According to PBEsol, a La atom occupying a Sr lattice site (La_Sr) (12-fold site) in Ruddlesden–Popper Ti2Sr3O7 [#139] (on 1 of 6 sublattice sites) (remark: doubtful: it includes the strain energy of another functional's geometry) has an energy of substitution of -0.48 eV.

At the AM05 level, a Sn atom occupying an In lattice site (Sn_In) (site 1 of 6) in In6PAs3Sb2 [#156] (on 1 of 18 sublattice sites) (remark: doubtful: it includes the strain energy of another functional's geometry) shows an energy of substitution of 0.48 eV.

According to LDA, an O atom occupying a N lattice site (O_N) (site 1 of 3) in ordered Hf0.4Ti0.6N [#12] (on 1 of 15 sublattice sites) (remark: doubtful: it includes the strain energy of another functional's geometry) has an energy of substitution of -1.75 eV.

At the PET-OMAD-S (machine-learned potential) level, an In atom occupying a Si lattice site (In_Si) (next to 3 Mo, 5 Si and 2 W) in MoW2Si6 [#69] (on 1 of 18 sublattice sites) shows an energy of substitution of 2.26 eV.

At the RPBE level, a S atom occupying a N lattice site (S_N) (next to 3 Al and 3 Sc) in AlInScN3 [#156] (on 1 of 12 sublattice sites) (remark: doubtful: it includes the strain energy of another functional's geometry) shows an energy of substitution of 1.99 eV.

At the PBEsol level, Ga substituting for Al (10-fold site) in PtCuAl4 [R-3m] (1 in 16) shows an energy of substitution of 0.18 eV.

According to r²SCAN, a Sn atom occupying a Sb lattice site (Sn_Sb) (site 1 of 2) in Al4GaAs3Sb2 [#8] (on 1 of 6 sublattice sites) has an energy of substitution of 1.31 eV.

According to PBEsol, Fe substituting for Pt in PtNiCu6 [P4/mmm] (1 in 4) has an energy of substitution of 1.34 eV.

At the MACE-MPA-0+D3(BJ) (machine-learned potential) level, a N atom occupying an O lattice site (N_O) (4-fold site) in hexagonal lanthanum oxide [#164] (on 1 of 18 sublattice sites) shows an energy of substitution of 4.67 eV.

According to r²SCAN, a Se atom occupying a Te lattice site (Se_Te) in SnGeSTe [#160] (on 1 of 7 sublattice sites) has an energy of substitution of -0.29 eV.

At the LAK level, Pb substituting for Ga in In3GaSe2S2 [P3m1] (under -3% of biaxial strain in the (0001) plane, 1 in 4) (remark: doubtful: it includes the strain energy of another functional's geometry) shows an energy of substitution of 1.91 eV.

At the rVV10 level, a Zn atom occupying a Ga lattice site (Zn_Ga) (site 4 of 4) in ordered GaTe0.75S0.25 [#1] (on 1 of 16 sublattice sites) shows an energy of substitution of 0.42 eV.

According to r2SCAN+D3(BJ), Mg substituting for Ag in Heusler LiAg2In [Fm-3m] (1 in 16) (remark: doubtful: it includes the strain energy of another functional's geometry) has an energy of substitution of 0.03 eV.

At the PET-MAD-S 1.6 (machine-learned potential) level, an In atom occupying a Zn lattice site (In_Zn) (site 3 of 3) in Zn5Pd5YLa [#156] (on 1 of 15 sublattice sites) shows an energy of substitution of 0.20 eV.

According to PBE, a Pb atom occupying an In lattice site (Pb_In) in Al2InScN4 [#82] (on 1 of 4 sublattice sites) has an energy of substitution of 2.21 eV.

According to PET-MAD-S 1.6 (machine-learned potential), a C atom occupying a N lattice site (C_N) (site 3 of 4) in Hf8N5 [#115] (on 1 of 10 sublattice sites) has an energy of substitution of 1.53 eV.

According to MS2, Zn substituting for Al in RhCuAl4 [I422] (1 in 16) (remark: doubtful: it includes the strain energy of another functional's geometry) has an energy of substitution of 0.55 eV.

At the PBEsol level, a N atom occupying an O lattice site (N_O) in Al6O [#166] (on 1 of 4 sublattice sites) shows an energy of substitution of 3.29 eV.

According to SevenNet-0+D3(BJ) (machine-learned potential), Ga substituting for Si in SiC [I-4m2] (under -1.2% of biaxial strain in the (001) plane, 1 in 16) has an energy of substitution of 1.76 eV.

At the SevenNet-l3i5 (machine-learned potential) level, a Nb atom occupying a Zr lattice site (Nb_Zr) in monoclinic zirconia (on 1 of 8 sublattice sites) shows an energy of substitution of 3.22 eV.

According to MACE-MPA-0 (machine-learned potential), a Pb atom occupying a Zr lattice site (Pb_Zr) (site 2 of 4) in ordered Hf0.125Zr0.875N [#12] (on 1 of 14 sublattice sites) has an energy of substitution of 6.32 eV.

At the LDA level, C substituting for N in CuAu-ordered AlGaN2 [P-4m2] (1 in 16) shows an energy of substitution of 4.93 eV.

At the PET-OMat-S (machine-learned potential) level, a Sn atom occupying an As lattice site (Sn_As) in zinc-blende gallium arsenide [#216] (on 1 of 16 sublattice sites) shows an energy of substitution of 1.35 eV.

At the SevenNet-l3i5 (machine-learned potential) level, O substituting for N (next to 2 In and 4 Sc) in YSc2InN4 [P4/mmm] (1 in 16) shows an energy of substitution of -2.99 eV.